First-principles data

At the HSE06 level, CaLaPdCu (Amm2) (remark: doubtful: it includes the strain energy of another functional's geometry) shows a formation enthalpy of -0.5 eV/atom. At the PBEsol level, Ge₂PTi₃Zr₃ (#189) shows a formation enthalpy of -1.0 eV/atom. According to optB86b-vdW, AgAu₂Y (#123) has a formation enthalpy of -0.5 eV/atom. At the BLYP level, AgMg₂Pt (#225) shows a formation enthalpy of -0.7 eV/atom. At the LDA level, GaIn₄N₅ (#82) (remark: doubtful: it includes the strain energy of another functional's geometry) shows a formation enthalpy of -0.3 eV/atom. According to r²SCAN+D3(BJ), AlCaHSn (#156) has a formation enthalpy of -0.5 eV/atom. According to MS1, Ga₅NiSc (#123) has a formation enthalpy of -0.5 eV/atom. According to rMS-RPBEl, BaCdIr₂ (#166) has a formation enthalpy of 0.0 eV/atom. According to PET-OMAD-S (machine-learned potential), AsNbP (#12) has a formation enthalpy of -0.7 eV/atom. At the rev-vdW-DF2 level, AlLaRu2Ge2 (P4mm) shows a formation enthalpy of -0.4 eV/atom. According to r²SCAN, HfIr₂Ti (#123) has a formation enthalpy of -1.0 eV/atom. According to PBEsol, GaNi₃Si₂ (#191) has a formation enthalpy of -0.5 eV/atom. According to SevenNet-l3i5 (machine-learned potential), AlB₄Zn (#71) has a formation enthalpy of 0.1 eV/atom. According to vdW-DF-C09, F₈OW₂ (#12) (remark: doubtful: the cells may be in different spin or electronic states, so their differences needn't come from the stated change) has a formation enthalpy of -2.6 eV/atom. At the PET-OMat-S (machine-learned potential) level, Ge₄Pb₅Si₃ (#156) shows a formation enthalpy of 0.3 eV/atom. According to r²SCAN+SOC, In3Ga2Bi5 (R3m) (remark: doubtful: it includes the strain energy of another functional's geometry) has a formation enthalpy of 0.0 eV/atom.